cubic yttria [Ia3̄], gold in an interstitial position (Auᵢ), chemical potentials referenced to the elemental phases by hybrid DFT (HSE06) (remark: a lower state may be missing; not checked against measurements) → formation energy with Fermi level in mid gap 4.57 eV, most stable charge with Fermi level in mid gap 1 e, formation energy with Fermi level at valence band top (charge +4) -0.76 eV, formation energy with Fermi level at valence band top (charge +3) -0.67 eV, formation energy with Fermi level at valence band top (charge +1) 1.75 eV
diamond cubic Si [Fd-3m], Al on Si's site next to Au on Si's site, charge -1, spin 1/2, about Cs symmetry, nucleus: Si with 3 Si at 2.32 to 2.36 Å and 1 Au at 2.36 Å, 4.11 Å from the atom with the most spin by PBEsol on HSE06 geometries (remark: rough, as it's sensitive to the k-mesh; the isotropic part lacks core polarization) → isotropic ²⁹Si hyperfine coupling a 12.0 MHz, axial ²⁹Si hyperfine coupling b (A∥ = a + 2b) 0.83 MHz